1. Mg3Y3Zn2Al (space group P-62m): PET-OMat-S (machine-learned potential) (remark: doubtful: it relaxed to a cell whose proportions differ from the given one's by over 8%) volume 23.1 Å³ per atom
2. hexagonal Rh3BaB2 (space group P6/mmm, No. 191), gold substitutional on rhodium, 1 out of 18: vdW-DF2 density of states within about 0.4 eV of the Fermi level 0.375 states/eV per atom
3. rhombohedral InAg2Au2 (space group R3m, No. 160), neutral gold vacancy (next to 9 Au and 3 In), supercell of 35 atoms: TASK density of states within about 0.4 eV of the Fermi level 0.294 states/eV per atom
4. tetragonal Rh2CaGe2 (space group I4/mmm, No. 139), neutral germanium vacancy, supercell of 25 atoms: r2SCAN mean outward shift of the defect site's first shell of neighbours 0.001 Å, largest shift of a host atom 0.068 Å
5. monoclinic BiSb5SeTe8 (space group Cm, No. 8), two-dimensional (2D) nanosheet, thickness of 2 layers: PET-MAD-S 1.6+D3(BJ) (machine-learned potential) cleavage energy 0.34 J/m²
6. CdZnSe2 (space group C2), neutral Zn interstitial, 36-atom cell, from the pure elements: r2SCAN formation energy 2.41 eV
7. fcc Pd, titanium at a substitutional site, 1 out of 27: HSE06 substitution energy -4.29 eV
8. InAl4P4As (space group Imm2): r2SCAN (remark: doubtful) hole mass (harmonic mean over directions) 0.368 m_e
9. Zr3AuC (space group Cmcm), (110) surface, 12.9 Å film: PBEsol work function 3.15 eV
10. CaNi2Zn3 (space group P6/mmm), Fe substituting for Ni, 1 in 12: r2SCAN (remark: doubtful) density of states within about 0.4 eV of the Fermi level 0.440 states/eV per atom
11. monoclinic NbAlSc2O7 (space group Cm, No. 8), neutral oxygen vacancy (site 4 of 5), supercell of 33 atoms: HSE06 mean outward shift of the defect site's first shell of neighbours -0.012 Å, largest shift of a host atom 0.188 Å
12. Sc6RuCo (space group I4/mmm), neutral Co vacancy, 32-atom cell, from the pure elements: HSE06 (remark: doubtful: it includes the strain energy of another functional's geometry) formation energy 1.68 eV